DFT results

At the r2SCAN level, ordered Cd₀.₆Zn₀.₂Hg₀.₂Se₀.₂Te₀.₈ [#21] shows a hole effective mass (harmonic mean over directions) of 0.166 m_0 and a formation energy referenced to the I4̄m2 phases of Cd₃Hg₂SeTe₄ and Cd₃Zn₂SeTe₄ of -0.352 meV atom⁻¹.